Computed values

When Co2ZrGa Heusler alloy is calculated with MACE-MPA-0 (machine-learned potential), the B_0 is 176 GPa. We ran DFT-PBE on elpasolite Cs2NaYCl6 and found that its B_0 is 18 GPa. When Ag2ZnSnO4 [P-3m1, no. 164] is calculated with MACE-MPA-0 (machine-learned potential), the B_0 is 96 GPa. We ran DFT (LDA) on ordered Ba0.5Sr0.5Cl2 [P4/mmm, no. 123] and found that its B_0 is 48 GPa. We ran SevenNet-0 (machine-learned potential) on NbZr2TiSi4 [Pm, no. 6] and found that its B_0 is 150 GPa. When CoCu [Pm-3m] is calculated with MEAM (force field), the B_0 is 156 GPa. When L12 TaCo3 [Pm-3m, no. 221] is calculated with DFT-PBE, the B_0 is 252 GPa. We ran PET-OMat-S (machine-learned potential) on NiCuGe2 [Pnnm, no. 58] and found that its B_0 is 119 GPa. We ran DFT-PBEsol on rock-salt LaP [Fm-3m] and found that its B_0 is 78 GPa. In the lab, LaP (Fm-3m) shows a bulk modulus of 67 GPa. We ran DFT-PBEsol on NaSb2 [Fd-3m, no. 227] (on the lattice of NaBi2) and found that its B_0 is 24 GPa. When ordered Zr0.25Hf0.75Si [Cmc2_1, no. 36] is calculated with MACE-MPA-0 (machine-learned potential), the B_0 is 157 GPa. When TiNbMo2 [Fm-3m, no. 225] is calculated with DFT-PBE, the B_0 is 193 GPa.